At the HSE06 level, a C dangling bond (backed by three Si, a C adatom over a second-layer C) near the interface of nitrided SiO2 on the polar faces of 4H-SiC (0.4 Å into the amorphous SiO2 from interface 1, the Si face, (0001), of 4H-SiC against nitrided SiO2) (remark: one site in one model; one charge is only metastable; this method missed its lab check) shows a vertical level above valence band of 4H-SiC (charge -1 to 0) of 2.28 eV, a relaxation energy after the vertical transition (charge -1 to 0) of 0.91 eV and a mass-weighted displacement ΔQ between the charge states (0/-1) of 2.1 amu^½ Å. According to optB88-vdW//rev-vdW-DF2, the surface reaction RuF_ad → Ru_ad + F_ad on B/Ru(0001) (B precoverage 23.6 atoms nm⁻²) (lateral cell area: 1.02 nm²) (remark: this method puts whole depositions too far uphill; the surface itself rearranges; the layer rearranges into a lower form than its reference; the layer has a lower arrangement that the search missed; the search may have missed a lower arrangement of the layer) has a reaction energy (each species adsorbed separately) of -0.60 eV. At the rev-vdW-DF2 level, one Re atom on free-standing monolayer 1H-TaS2 with one Ta vacancy (remark: the same calculation in r2SCAN+rVV10 missed its lab check; a second code binds it more weakly) shows a binding energy (at its deepest site, against the free atom, positive if bound) of 12.70 eV. At the r²SCAN level, chlorine substituting for oxygen in amorphous indium gallium zinc oxide (In:Ga:Zn = 2:1:2) (mean across sites) (remark: a learned potential made the glass; not checked against measurements) shows a reaction energy of filling the O vacancy (negative if favourable) (from ½Cl2, charge 0 when empty and +1 when filled, Fermi level at the conduction band minimum) of -2.13 eV and a reaction energy of filling the O vacancy (negative if favourable) (from ½Cl2, charge +2 when empty and +1 when filled, Fermi level at the conduction band minimum) of -1.96 eV. According to RPBE, the Al adatom on Al-terminated D513 Ni2Al3(10-11) (ideal cut, lowest-energy termination) (remark: the same calculation in r2SCAN missed its lab check on pure metals' adatoms) has a migration barrier (along [010]) of 0.76 eV and a migration barrier (across [010]) of 0.97 eV. According to ωB97M-V//ωB97X-D3(BJ), the gas-phase dissociation MoO2FCl⁺ → MoO2F + Cl⁺ (remark: not checked against measurements) has a dissociation energy at 0 K of 5.28 eV. According to HSE06-D3(BJ)//r²SCAN+rVV10, the etch step (*Si)GeI3 + I(g) → *Si• + GeI4(g) (I• breaking the last Ge-Si back bond, from the Ge side) on Si(111) terminated with one H per outermost Si atom (A = 1.15 nm² per surface cell) (remark: not checked against measurements; without the halogen atom's spin-orbit coupling) has a reaction energy (from the separated reactants to the separated products) of 0.38 eV. According to PBEsol ΔSCF on r²SCAN+rVV10 geometries, a Cl atom (bonded to B) of intact adsorbed BCl3 on bare monoclinic HfO2(-111) (coverage 0.76 per nm²) (remark: not checked against measurements) has a core-level Cl 2p3/2 binding-energy shift (relative to Cl bonded to B in gaseous BCl3) of -2.56 eV. According to scalar-relativistic r²SCAN, the Ne + W system (two neutral atoms in free space) (lowest state identified, spin-unrestricted SCF) has an expectation value of S² (2 Å apart) of 12, an expectation value of S² (2.2 Å apart) of 12, an expectation value of S² (2.4 Å apart) of 12, an expectation value of S² (2.6 Å apart) of 12, an expectation value of S² (2.8 Å apart) of 12 and an expectation value of S² (3 Å apart) of 12. According to harmonic transition-state theory on r²SCAN+rVV10//rev-vdW-DF2, the dissociation of adsorbed CH₃CH(CH₃)OH into adsorbed CH₃C(CH₃)OH and H on Cu(111) (remark: the same calculation in rev-vdW-DF2 missed its lab check on barriers; the saddle is mainly another motion than the bond's breaking) has a log10 of the forward rate constant in s⁻¹ (200 °C) of 0.4, a log10 of the forward rate constant in s⁻¹ (300 °C) of 2.6, a log10 of the forward rate constant in s⁻¹ (400 °C) of 4.1, a log10 of the backward rate constant in s⁻¹ (300 °C, per site at unit coverages) of 9.3 and a log10 of the reaction probability per collision from the gas (300 °C) of -7.6. At the LAK ΔSCF on r²SCAN geometries level, an O atom (neighbours Zn at 2.00 Å (which has 4 O), In at 2.08 Å (5 O), Zn at 2.10 Å (4 O), In at 2.13 Å (6 O); 3.52 Å from the defect) at interstitial H (charge -1; as H on metal; nearest metals Zn at 1.7 Å, In at 2.0 Å, In at 2.6 Å, Zn at 3.0 Å and Ga at 3.1 Å) in amorphous indium gallium zinc oxide with an atomic ratio of In:Ga:Zn = 5:1:6 (remark: not checked against measurements; a learned potential made the glass; usually not the lowest form at this charge; without the cell's charged background, about 0.2 eV higher per unit of positive charge) shows a core-level O 1s binding-energy shift (relative to its element's mean in the defect-free film) of 0.25 eV. According to HSE06 on r²SCAN geometries, an In atom (bonded to 5 O at 2.13 to 2.22 Å) in amorphous In-Zn mixed oxide with a molar In-to-Zn ratio of 1:3 (defect-free, melt-quenched sample 1) (remark: such values missed their lab check, which had only other elements; a learned potential made the glass) has a quadrupole coupling C_Q of ¹¹⁵In of 220 MHz. At the rev-vdW-DF2 level, the band of the bend of OH bonded to Si (mixed with the Si-O stretch of OH bonded to Si; the 2nd highest in wavenumber of 4 such; one mode per cell) at the reacting site after the step O-H* + O-MoCl4* → (O)2MoCl3* + HCl (earlier: MoCl5 binds at O-H and loses Cl as HCl) on a-SiO₂ (4.1 OH/nm²) (A_cell = 1.5 nm²) (remark: not checked against measurements; one small patch, and a learned potential made the glass; the product may have lower forms) shows an infrared intensity (per cell, field normal to the surface) of 20 km/mol. According to transition-state theory on rev-vdW-DF2//r²SCAN+rVV10, MoCl5 adsorbed on a full inhibitor layer of butylsilane (bound by SiH3(nBu) + H* → SiC4H11* + H2; 2.7 per nm²) on amorphous Al₂O₃ surface with an OH density of 7.2 nm⁻² (slab cell with a surface area of 1.11 nm²) (remark: not checked against measurements; one patch of a glass that a learned potential made; the slab has a lower form; with estimated vibrations) has a Arrhenius activation energy of molecular desorption (400 °C) of 0.78 eV, a log10 of the rate constant of molecular desorption in s⁻¹ (250 °C) of 11.1 and a log10 of the rate constant of molecular desorption in s⁻¹ (400 °C) of 12.8. At the LC-ωPBE-D3(BJ)/SMD//B3LYP-D4 level, the aqueous cleavage of the Si-O bond of Si(OH)3-OSi(OSiH3)3 (a cluster model of SiO2) by F⁻ (3 further explicit waters, etchant at 1 mol/L, associative path) (remark: this method missed its lab check) shows a Gibbs energy of the reactant complex relative to the separated reactants (25 °C) of 15.5 kJ/mol, a Gibbs energy of the first transition state relative to the separated reactants (Si-F forms, 25 °C) of 35.8 kJ/mol, a Gibbs energy of the intermediate relative to the separated reactants (adduct, 25 °C) of 23.1 kJ/mol, a Gibbs energy of the second transition state relative to the separated reactants (Si-O breaks, 25 °C) of 54.9 kJ/mol and a Gibbs energy of the product complex relative to the separated reactants (25 °C) of 44.4 kJ/mol. At the HSE06 on r²SCAN geometries level, Al migration by the interstitial mechanism in Ti2N (P42/mnm) (remark: not checked against measurements; a hybrid on so coarse a k-mesh is unreliable in a metal) shows a migration barrier (along [001]) of 0.08 eV. At the r²SCAN+rVV10 level, the polar Pca2₁ phase of HfO₂ with 3.12 cat.% Ba and compensating vacancies on 1.56% of O sites (epitaxially strained to the (111) plane of the polar phase at +2% biaxial strain, in its own lowest-energy orientation, single Hf₃₁BaO₆₃ SQS) shows an effective coordination number of Ba of 7.0, a mean bond length of Ba of 2.605 Å, an effective coordination number of Hf of 6.5, a mean bond length of Hf of 2.137 Å, an effective coordination number of O of 3.3 and a mean bond length of O of 2.137 Å. According to r²SCAN, an O atom (bonded to 2 In and 2 Ga; 3.97 Å from the defect) at an O vacancy holding one H (charge -1; as H on metal; the missing O was bonded to 3 In and 1 Zn; nearest metals Zn at 1.6 Å, In at 1.9 Å, In at 2.4 Å, In at 2.4 Å and Ga at 3.5 Å) in amorphous InGaZnO4 (remark: such values missed their lab check; a learned potential made the glass; metals trap two of the electrons, and in HSE06 such forms are almost never as stable as charge +1) has a quadrupole coupling C_Q of ¹⁷O of -1.57 MHz and a field-gradient asymmetry η of 0.65. At the ωB97M-V//ωB97X-D3(BJ) level, gaseous RhF (name: rhodium monofluoride) shows a Rh 4d share of the orbital emptied by vertical ionization of 87 %, a F 2p share of the orbital emptied by vertical ionization of 11 % and a root-mean-square radius of the orbital emptied by vertical ionization of 1.1 Å. According to ωB97X-D3(BJ), the transition state of the gas-phase ligand exchange Pt(CH3)3Cp + BH3 → PtH(CH3)2Cp + BH2CH3 (on the singlet potential energy surface) has a B-C distance (forming bond) of 2.20 Å and a B-C Mayer bond order (forming bond) of 0.28. According to r²SCAN-D4//ωB97X-D3(BJ), gaseous ZrF3(NMe2) (name: (dimethylamido)trifluorozirconium) (remark: not checked against measurements) has a vertical ionization energy of 8.87 eV, an adiabatic ionization energy of 8.27 eV, an adiabatic electron affinity of 0.25 eV and an anion vertical detachment energy of 1.46 eV. According to ωB97X-D3(BJ), gaseous c-C4H2F6⁻ (doublet, much stretched, anion of: 1,1,2,2,3,3-hexafluorocyclobutane) (remark: the ion is at best metastable) has a shortest C-F distance of 1.338 Å, a shortest C-C distance of 1.471 Å and a shortest C-H distance of 1.091 Å. According to r²SCAN, the MnP-type NiSi(010) / 3.5 O atoms per nm² / MnP-type NiSi(010) junction (listed from the bottom up, close-packed rows parallel) (remark: an idealized interface; a lower structure may exist) has a mean Bader charge of the interlayer's O atoms of -1.71 e, a shortest O-Si distance of 1.65 Å and a shortest O-Ni distance of 2.88 Å. At the HSE06 ΔSCF on r²SCAN+rVV10 geometries level, a surface N atom (bonded to 4 Ga; 2.7 Å below the surface's top heavy atom; one of 6 alike) of GaN(10-10) slab with each top Ga terminated by a single NH₂ and each top N by a single H (remark: its lab check passed, but had no case like this) shows a core-level N 1s binding energy (from the vacuum level, calibrated to one measured line) of 401.24 eV and a core-level N 1s binding-energy shift (relative to the substrate's own line) of 0.06 eV.